Computed values

formula	case	functional	remark	result
m-Hf0.5Zr0.5O2 (space group P21/c) with substitutional Al at 3.12% and Gd at 3.12% of cation sites plus charge-compensating vacancies at 1.56% of O sites	relaxed lattice parameters and positions (zero stress), one Hf15Zr15AlGdO63 SQS, no configurational averaging	DFT (PBEsol)	-	tr(ε^S)/3 (static, relative) 19.6; minimum principal static dielectric constant (clamped, constant strain) 16.5; intermediate principal static κ at fixed strain 20.7; largest principal static ε_r at constant strain 21.6
(Nd, Al) co-substituted perovskite CaTiO3 (6 Nd on Ca sites and 6 Al on Ti sites per 8 formula units)	SQS (one configuration), zero-stress relaxation, SG Pm, pseudocubic a ≤ b ≤ c, single domain at 0 K, constant strain (clamped)	DFT (PBEsol)	the same calculation in r2SCAN+rVV10 missed its lab check; r2SCAN+rVV10 overestimates undoped CaTiO3's permittivity	mean static dielectric constant ε_0 27.9; static relative permittivity along the a axis 32.3; total (electronic + ionic) dielectric constant along b 26.0; static dielectric constant along c 25.4
cation-codoped polar orthorhombic HfO2 containing Ba (6.25% of cation sites) and Ta (12.5% of cation sites)	relaxed lattice parameters and positions (zero stress), one Hf26Ta4Ba2O64 SQS, no configurational averaging	DFT (PBEsol)	-	tr(ε^S)/3 (static, relative) 25.3; static relative permittivity ε_r along the long axis a at constant strain 22.8; clamped static relative permittivity along b 28.2; ε_33^S (static, polar axis c) 24.8
monoclinic Hf0.5Zr0.5O2:S (P21/c, S on 1.56% of anion sites)	relaxed lattice parameters and positions (zero stress), one Hf16Zr16O63S SQS, no configurational averaging	r2SCAN meta-GGA	-	tr(ε^S)/3 (static, relative) 19.7; minimum principal static dielectric constant (clamped, constant strain) 16.2; intermediate principal static κ at fixed strain 20.5; largest principal static ε_r at constant strain 22.4
rock-salt ZnO with 4 Be for Zn in 16 formula units	one quasi-random cell, stress-free, space group P1, pseudocubic axes a ≤ b ≤ c, single domain at 0 K and fixed strain	DFT-LDA	the same calculation in r2SCAN+rVV10 missed its lab check; the rock-salt cell is probably only metastable; the rock-salt cell is far from its ideal form; functionals give different forms of the rock-salt cell	mean static dielectric constant ε_0 16.4; static relative permittivity along the a axis 15.5; total (electronic + ionic) dielectric constant along b 14.4; static dielectric constant along c 19.5
O-deficient, Eu-doped monoclinic Hf0.5Zr0.5O2 (P21/c), 12.5% of cation sites holding Eu and 3.12% of O sites empty for charge neutrality	relaxed lattice parameters and positions (zero stress), one Hf14Zr14Eu4O62 SQS, no configurational averaging	r2SCAN meta-GGA	-	tr(ε^S)/3 (static, relative) 19.0; minimum principal static dielectric constant (clamped, constant strain) 16.3; intermediate principal static κ at fixed strain 19.5; largest principal static ε_r at constant strain 21.1
anatase cell of 16 TiO2 units in which lanthanum replaces 1 of the titanium atoms and chlorine replaces 1 of the oxygen atoms	lowest-energy config. found, stress = 0, SG P1, ideal anatase axes, a ≤ b, single domain, const. strain, T = 0 K	r2SCAN+rVV10 with PBEsol's Born charges and ε∞	this method missed its lab check; the cell is polar, so this may be a frozen ferroelectric's response	mean static dielectric constant ε_0 35.7; static relative permittivity along the a axis 41.5; total (electronic + ionic) dielectric constant along b 42.4; static dielectric constant along c 23.4
tetragonal (P42/nmc) Hf0.5Zr0.5O2 with C on 3.12% of the anion sites and compensating vacancies on 3.12% of the O sites	stress-free, one quasi-random Hf16Zr16C2O60 cell	r2SCAN+rVV10	this method missed its lab check	tr(ε^S)/3 (static, relative) 42.1; minimum principal static dielectric constant (clamped, constant strain) 20.4; intermediate principal static κ at fixed strain 48.2; largest principal static ε_r at constant strain 57.7